Computed values

amorphous In-Ga-Zn oxide (In:Ga:Zn = 5:1:3), In atom (bonded to 6 O at 2.13 to 2.37 Å), defect-free, quenched sample 1
functional: HSE06 on r2SCAN geometries
remark: such values missed their lab check, which had only other elements; a learned potential made the glass
quadrupole coupling C_Q of ¹¹⁵In: 196 MHz

amorphous InGaZnO4, In atom (bonded to 6 O; 2.42 Å from the defect) at interstitial H (charge -1; as a hydroxyl; nearest metals Zn at 2.3 Å, In at 2.4 Å, Zn at 2.4 Å, Zn at 2.5 Å and Zn at 2.8 Å)
functional: HSE06 on r2SCAN geometries
remark: such values missed their lab check, which had only other elements; a learned potential made the glass; it may ionize in a larger cell; metals trap two of the electrons, and in HSE06 such forms are almost never as stable as charge +1; includes a lasting rearrangement of the glass
quadrupole coupling C_Q of ¹¹⁵In: -148 MHz

amorphous In-Ga-Zn-O (In:Ga:Zn = 2:1:2), In atom (bonded to 5 O; 3.86 Å from the defect) at an O vacancy (charge +2; the missing O was bonded to 2 In, 1 Ga and 1 Zn; nearest metals Zn at 1.9 Å, Ga at 2.0 Å, In at 2.4 Å, In at 2.6 Å and Ga at 3.3 Å)
functional: HSE06 on r2SCAN geometries
remark: such values missed their lab check, which had only other elements; a learned potential made the glass
quadrupole coupling C_Q of ¹¹⁵In: 270 MHz

amorphous In-Ga-Zn-O (In:Ga:Zn = 3:1:2), In atom (bonded to 6 O at 2.07 to 2.49 Å), quenched, defect-free, sample ID 3
functional: LAK on r2SCAN geometries
remark: such values missed their lab check, which had only other elements; a learned potential made the glass
quadrupole coupling C_Q of ¹¹⁵In: 280 MHz

amorphous ternary oxide containing indium and gallium in a mole ratio of 3 to 1, In atom (bonded to 6 O; 3.20 Å from the defect) at interstitial H (charge +1; as a hydroxyl; nearest metals In at 2.5 Å, In at 2.7 Å, In at 2.7 Å, In at 2.9 Å and In at 3.2 Å)
functional: HSE06 on r2SCAN geometries
remark: such values missed their lab check, which had only other elements; a learned potential made the glass
quadrupole coupling C_Q of ¹¹⁵In: -225 MHz

amorphous In-Ga-Zn oxide (In:Ga:Zn = 4:1:1), In atom (bonded to 5 O and 1 H; to 6 O without the defect; 2.14 Å from the defect) at an O vacancy holding one H (charge +1; as H on metal; the missing O was bonded to 3 In and 1 Ga; nearest metals In at 2.2 Å, In at 2.2 Å, In at 2.3 Å, Ga at 2.4 Å and In at 3.1 Å)
functional: LAK on r2SCAN geometries
remark: such values missed their lab check, which had only other elements; a learned potential made the glass
quadrupole coupling C_Q of ¹¹⁵In: -134 MHz

amorphous In2O3, In atom (bonded to 6 O; 2.64 Å from the defect) at interstitial H (charge -1; as H on metal; nearest metals In at 1.9 Å, In at 1.9 Å, In at 2.6 Å, In at 2.6 Å and In at 3.8 Å)
functional: LAK on r2SCAN geometries
remark: such values missed their lab check, which had only other elements; a learned potential made the glass; usually not the lowest form at this charge
quadrupole coupling C_Q of ¹¹⁵In: 225 MHz

amorphous In-Ga-Zn-O (In:Ga:Zn = 3:2:1), In atom (bonded to 5 O; to 6 O without the defect; 2.49 Å from the defect) at interstitial H (charge -1; as H on metal; nearest metals Ga at 1.6 Å, In at 2.5 Å, In at 2.7 Å, Ga at 3.2 Å and Ga at 3.3 Å)
functional: HSE06 on r2SCAN geometries
remark: such values missed their lab check, which had only other elements; a learned potential made the glass; usually not the lowest form at this charge; includes a lasting rearrangement of the glass
quadrupole coupling C_Q of ¹¹⁵In: 182 MHz

amorphous In-Ga-Zn-O (In:Ga:Zn = 10:1:1), In atom (bonded to 6 O; 3.30 Å from the defect) at interstitial H (charge +1; as a hydroxyl; nearest metals Ga at 2.4 Å, In at 2.6 Å, In at 2.9 Å, In at 3.1 Å and In at 3.3 Å)
functional: DFT (r2SCAN)
remark: such values missed their lab check, which had only other elements; a learned potential made the glass; includes a lasting rearrangement of the glass
quadrupole coupling C_Q of ¹¹⁵In: 327 MHz
field-gradient asymmetry η: 0.51

amorphous In-Ga-Zn-O (In:Ga:Zn = 4:2:3), In atom (bonded to 5 O and 1 H; to 6 O without the defect; 2.18 Å from the defect) at an O vacancy holding two H (charge 0; as two H on metals; the missing O was bonded to 2 In and 2 Ga; nearest metals Ga at 1.7 Å, Ga at 2.2 Å, In at 2.4 Å, In at 2.4 Å and Zn at 3.6 Å)
functional: LAK on r2SCAN geometries
remark: such values missed their lab check, which had only other elements; a learned potential made the glass; the sign means little, as η is near 1
quadrupole coupling C_Q of ¹¹⁵In: 134 MHz

amorphous In-Ga-Zn oxide (In:Ga:Zn = 2:1:1), In atom (bonded to 6 O; 3.15 Å from the defect) at interstitial H (charge -1; as a hydroxyl; nearest metals Zn at 2.1 Å, Zn at 2.3 Å, Ga at 2.3 Å, In at 2.7 Å and In at 3.0 Å)
functional: HSE06 on r2SCAN geometries
remark: such values missed their lab check, which had only other elements; a learned potential made the glass; it may ionize in a larger cell; metals trap two of the electrons, and in HSE06 such forms are almost never as stable as charge +1
quadrupole coupling C_Q of ¹¹⁵In: -157 MHz

amorphous In-Zn oxide (In:Zn = 1:2), In atom (bonded to 5 O at 2.10 to 2.30 Å), defect-free, quenched sample 1
functional: DFT (r2SCAN)
remark: such values missed their lab check, which had only other elements; a learned potential made the glass
quadrupole coupling C_Q of ¹¹⁵In: -250 MHz
field-gradient asymmetry η: 0.28

amorphous ternary oxide containing indium and zinc in a mole ratio of 2 to 1, In atom (bonded to 5 O at 2.08 to 2.26 Å), quenched, defect-free, sample ID 2
functional: r2SCAN with semicore states
remark: such values missed their lab check, which had only other elements; a learned potential made the glass
quadrupole coupling C_Q of ¹¹⁵In: 144 MHz

amorphous ternary oxide containing indium and zinc in a mole ratio of 5 to 1, In atom (bonded to 6 O; 3.80 Å from the defect) at an O vacancy (charge +2; the missing O was bonded to 1 In and 2 Zn; nearest metals In at 2.4 Å, Zn at 2.4 Å, Zn at 2.7 Å, In at 3.6 Å and In at 3.7 Å)
functional: HSE06 on r2SCAN geometries
remark: such values missed their lab check, which had only other elements; a learned potential made the glass
quadrupole coupling C_Q of ¹¹⁵In: -323 MHz

amorphous In-Ga-Zn oxide (In:Ga:Zn = 2:3:1), In atom (bonded to 6 O at 2.08 to 2.30 Å), defect-free, quenched sample 1
functional: HSE06 on r2SCAN geometries
remark: such values missed their lab check, which had only other elements; a learned potential made the glass
quadrupole coupling C_Q of ¹¹⁵In: -290 MHz

amorphous In-Ga-Zn oxide (In:Ga:Zn = 1:1:2), In atom (bonded to 5 O at 2.06 to 2.30 Å), defect-free, quenched sample 6
functional: HSE06 on r2SCAN geometries
remark: such values missed their lab check, which had only other elements; a learned potential made the glass
quadrupole coupling C_Q of ¹¹⁵In: -147 MHz

amorphous In-Ga-Zn-O (In:Ga:Zn = 2:2:1), In atom (bonded to 6 O at 2.09 to 2.44 Å), quenched, defect-free, sample ID 7
functional: r2SCAN with semicore states
remark: such values missed their lab check, which had only other elements; a learned potential made the glass
quadrupole coupling C_Q of ¹¹⁵In: -263 MHz

amorphous In-Ga-Zn oxide (In:Ga:Zn = 5:1:6), In atom (bonded to 5 O and 1 H; to 6 O without the defect; 2.13 Å from the defect) at an O vacancy holding one H (charge +1; as H on metal; the missing O was bonded to 3 In; nearest metals In at 2.1 Å, In at 2.3 Å, In at 2.6 Å, In at 2.9 Å and In at 3.3 Å)
functional: DFT (r2SCAN)
remark: such values missed their lab check, which had only other elements; a learned potential made the glass; the sign means little, as η is near 1
quadrupole coupling C_Q of ¹¹⁵In: 290 MHz
field-gradient asymmetry η: 0.92

amorphous ternary oxide containing indium and zinc in a mole ratio of 1 to 3, In atom (bonded to 6 O; 3.83 Å from the defect) at an O vacancy holding two H (charge +2; as one H on metal and a hydroxyl; the missing O was bonded to 2 In and 2 Zn; nearest metals Zn at 1.8 Å, Zn at 2.3 Å, In at 2.5 Å, In at 2.6 Å and Zn at 2.8 Å)
functional: HSE06 on r2SCAN geometries
remark: such values missed their lab check, which had only other elements; a learned potential made the glass
quadrupole coupling C_Q of ¹¹⁵In: -82 MHz

amorphous ternary oxide containing indium and gallium in a mole ratio of 1 to 5, In atom (bonded to 6 O at 2.13 to 2.64 Å), quenched, defect-free, sample ID 2
functional: LAK on r2SCAN geometries
remark: such values missed their lab check, which had only other elements; a learned potential made the glass
quadrupole coupling C_Q of ¹¹⁵In: 286 MHz

amorphous In-Ga-Zn oxide (In:Ga:Zn = 1:4:1), In atom (bonded to 6 O; 3.75 Å from the defect) at interstitial H (charge -1; as a hydroxyl; nearest metals Ga at 2.4 Å, Zn at 2.5 Å, Zn at 2.5 Å, Ga at 2.8 Å and In at 3.0 Å)
functional: HSE06 on r2SCAN geometries
remark: such values missed their lab check, which had only other elements; a learned potential made the glass; it may ionize in a larger cell; metals trap two of the electrons, and in HSE06 such forms are almost never as stable as charge +1
quadrupole coupling C_Q of ¹¹⁵In: -305 MHz